Computed values

| Crystal | Case | Functional | Remark | Pd 3d5/2 core-level binding energy (CLBE, Fermi-level reference, aligned to one measured peak) [eV] | XPS chemical shift of Pd 3d5/2 from the substrate component [eV] | Initial-state contribution to the Pd 3d5/2 core-level shift relative to the substrate peak [eV] | Pd 3d5/2 final-state shift vs. the substrate line [eV] |
|---|---|---|---|---|---|---|---|
| bare Pd(111) | surface Pd atom (bonded to H and 9 Pd; level with the adsorbate-free surface's top heavy atom; one of 2 alike) beside reacted B2H6 (split into B2H5 (on Pd) and H (on Pd)), coverage 0.95 per nm² | r2SCAN ΔSCF on r2SCAN+rVV10 geometries | its lab check passed, but had no case like this; other products may be lower | 335.13 | 0.04 | -0.26 | 0.30 |